Crystal  Space group  System  observed  Functional  Remark  K$_{0}$ [GPa]
AlPdTcTi  No. 216  -  -  vdW-DF2  -  160
Ti4Al3  P6/mmm  -  -  DFT-HSE06  -  125
Pd$_{6}$RuZn  No. 123  -  -  MACE-MPA-0 (machine-learned potential)  -  162
HfO2  Fm-3m  on the lattice of NpO2  unstrained HfO2 (PbCl2 type, Pnma): bulk modulus = 340 GPa  DFT-PBEsol  -  117
Pb$_{4}$Ni$_{3}$Pt$_{2}$  No. 156  -  -  DFT-r2SCAN  -  113
dihafnium selenide  No. 194  -  -  DFT-HSE06  -  126
Mn$_{2}$BaNP  No. 63  -  -  MACE-MPA-0 (machine-learned potential)  not the ground state  55
Ag$_{2}$Sr  No. 191  -  -  PET-OMat-S (machine-learned potential)  -  36
CoIrScSi  No. 216  -  -  PET-OMat-S (machine-learned potential)  -  185
Bi$_{2}$InCu$_{2}$  No. 11  -  -  PET-OMat-S (machine-learned potential)  -  54
Al2STe2  Imm2  -  -  PET-MAD-S 1.6+D3(BJ) (machine-learned potential)  -  28
PdTi$_{6}$Se$_{2}$  No. 189  -  -  DFT-HSE06  -  148
ScAgTe$_{2}$  No. 122  -  -  PET-OMat-S (machine-learned potential)  -  35
Ga$_{8}$Y$_{3}$Ca  No. 160  -  -  PET-OMAD-S (machine-learned potential)  -  68
Hg6Se4TeS  C222  -  -  SevenNet-l3i5 (machine-learned potential)  -  42
Mo$_{4}$Nb$_{2}$W  No. 160  -  -  PET-OMAD-S (machine-learned potential)  -  220